| Formula | Space group | Case | Method | Remark | Formation energy [eV per atom] |
|---|---|---|---|---|---|
| HfSe | P63/mmc | - | LDA | - | -1.24 |
| CoV₅Ge₂ | P-4m2, No. 115 | - | r²SCAN | - | -0.35 |
| Ni₃VSe₄ | P-42m, No. 111 | - | PBEsol | - | -0.36 |
| CrHf₅N₆ | C2/m, No. 12 | - | HSE06 | not the ground state | -1.54 |
| Y₆CAs₂S₃ | C2/m, No. 12 | - | MACE-MPA-0 (machine-learned potential) | - | -1.63 |
| C30H20OS | P-1 | - | r2SCAN+D3(BJ) | doubtful: it includes the strain energy of another functional's geometry | -0.04 |
| Na₂LiF₆ | P321, No. 150 | - | PBEsol | - | -1.60 |
| PdY₂Ge₆ | Amm2, No. 38 | - | r²SCAN | - | -0.54 |
| ZrW2S8 | P-3m1 | - | HSE06+D3(BJ) | doubtful: it includes the strain energy of another functional's geometry | -0.54 |
| MgTaPtAu | I-4m2 | - | LDA | doubtful: it includes the strain energy of another functional's geometry | -0.51 |
| AuCrZr₂ | P4/mmm, No. 123 | - | SCAN | doubtful: it includes the strain energy of another functional's geometry | -0.28 |
| CuAg | R-3m, No. 166 | - | r2SCAN+rVV10 | doubtful: it includes the strain energy of another functional's geometry | 0.14 |
| Ir3Rh3Pt2Al8 | Fmm2 | Fmm2 order with 57% unlike pairs | MS1 | doubtful: it includes the strain energy of another functional's geometry | -1.09 |
| MoVTa₄ | Amm2, No. 38 | - | MACE-MPA-0 (machine-learned potential) | - | -0.06 |
| Al₃Mn₄Hf₂ | P-3m1, No. 164 | in the ferromagnetic phase | MS-B86bl | doubtful: it includes the strain energy of another functional's geometry | -0.22 |
| SnAg₂MgTe₃Se | Ama2, No. 40 | - | PBEsol | - | -0.29 |